Ba2HgAs2 (Cmc21), -2.4% biaxial strain in the (001) plane, other dimensions held by M08-SO -> computed minimum direct energy gap 1.917 eV
tetragonal Ba2Cd4InSi3 (P-4m2), lattice parameters set to Ba2Ag4InSi3 values by HSE06 -> DOS within ~0.2 eV of E_F 0.243 states/eV per atom
cubic BaAu (Pm-3m) by PET-MAD-S 1.6 (machine-learned potential) -> G_Hill 19.70 GPa, E_Hill 51.04 GPa, relative total energy (Pnma phase taken as zero) 0.06 meV per atom, Poisson's ratio (Hill) 0.296, longitudinal sound speed in the polycrystalline material 2.776 km/s, shear sound speed (polycrystalline) 1.495 km/s
rhombohedral PbMnC2O6 (R-3m) by r2SCAN -> ρ_calc 5.184 g cm⁻³, average nearest-neighbor distance 1.532 Å, lattice parameter along the a axis 5.035 Å, lattice parameter c 16.73 Å, ⟨d⟩ from the Mn site to its 6 NNs 2.127 Å
tetragonal Fe2CoPt (I4/mmm) by PBEsol -> atomic volume 12 A^3/atom
triclinic C18H12P4 (P-1) by r2SCAN+D3(BJ) -> ρ_calc 1.375 g cm⁻³, average nearest-neighbor distance 1.202 Å, lattice parameter along the a axis 5.186 Å, b 8.527 Å, lattice parameter c 10.04 Å, mean first-shell distance at the P site 1.690 Å
MnP-type WP (Pnma) by r2SCAN -> DOS within ~0.2 eV of E_F 0.363 states/eV per atom, G_Hill 130.6 GPa, E_Hill 329.4 GPa, Poisson's ratio (Hill) 0.261, longitudinal sound speed in the polycrystalline material 5.739 km/s, shear sound speed (polycrystalline) 3.264 km/s
orthorhombic Sr2Cu3O5 (Cmmm), ε_[100] = +1.6%, uniaxial by r2SCAN -> longest Cu–neighbour distance in the first coordination sphere 1.990 Å, average transverse strain -0.462 %
monoclinic MnNiSi (Cm) by PBEsol+DMFT -> largest paramagnetic-state d-shell local moment at long times 1.667 μ_B, largest instantaneous d-shell magnetic moment 2.488 μ_B, effective mass enhancement 2.721
trigonal Hf2SnS2Se4 (P3m1) by HSE06+D3 -> lattice parameter along the a axis 3.715 Å, lattice parameter c 18.75 Å, ρ_calc 6.342 g cm⁻³, average nearest-neighbor distance 2.616 Å, distance from hafnium to the closest atom in its first coordination shell 2.543 Å, longest Hf–neighbour distance in the first coordination sphere 2.667 Å
BaSrCaLaTe4 (P2/m) by HSE06 -> DOS within ~0.2 eV of E_F 0.295 states/eV per atom, G_Hill 22.85 GPa, E_Hill 57.54 GPa, Poisson's ratio (Hill) 0.259, longitudinal sound speed in the polycrystalline material 3.664 km/s, shear sound speed (polycrystalline) 2.089 km/s
Ti2AlC MAX phase (P6_3/mmc) by PBEsol -> atomic volume 14 A^3/atom
BaLaFeHfO6 (I-4) by r2SCAN (remark: not the ground state) -> strong-absorption onset (α = 10 μm⁻¹) 2.811 eV, spectral reflectance at 589 nm 17.48 %, index of refraction at 589 nm 2.437, optical constant k at λ = 589 nm 0.001, index of refraction at 193 nm 2.480, optical constant k at λ = 193 nm 0.816
tetragonal Ti4FeAl5 (P4/mmm), lattice parameters set to Mn4FeAl5 values by MN15-L -> computed band gap 0.0 eV
hexagonal Y2HfCu6 (P6/mmm) by r2SCAN+D3(BJ)-ATM+SOC -> DOS within ~0.2 eV of E_F 0.653 states/eV per atom
Cs4SnO4 (C2/m) by MACE-MPA-0 (machine-learned potential) (remark: doubtful: it relaxed to a cell whose proportions differ from the given one's by over 8%) -> bulk elastic modulus 16 GPa
monoclinic MnS6F2 (C2/m) by r2SCAN+SOC -> magnetization M 0.6 μB per atom
hexagonal ScV2 (P6/mmm) by PBEsol -> ρ_calc 5.119 g cm⁻³, average nearest-neighbor distance 2.638 Å, lattice parameter along the a axis 4.456 Å, lattice parameter c 2.770 Å, ⟨d⟩ from the Sc site to its 14 NNs 2.900 Å
Rb3KZn2Pb2 (Pm), -1.5% biaxial strain in the (001) plane by CAM-B3LYP -> computed band gap 2.5 eV
TaPtS2Se2 (P2/m), at 2 GPa by OFR2 -> DOS within ~0.2 eV of E_F 0.538 states/eV per atom
8H-carborundum by PBEsol -> strong-absorption onset (α = 10 μm⁻¹) 4.470 eV, spectral reflectance at 589 nm 22.89 %, index of refraction at 589 nm 2.835, optical constant k at λ = 589 nm 0.000, index of refraction at 193 nm 3.908, optical constant k at λ = 193 nm 2.036; vs lab value: SiC (phase not stated): refractive index 2.6 (at 1550 nm)
trigonal Nb2TiSiC4 (P3m1) by vdW-DF3-opt2 -> heat of formation 0.0 eV/atom
Zr2SnS2Se4 (P3m1) by r2SCAN+rVV10 -> conduction-band effective mass 0.48 m0
triclinic ordered Si0.375Ge0.625O2 (P1), external pressure of 3 GPa by PBEsol+D3 -> conduction-band effective mass 0.45 m0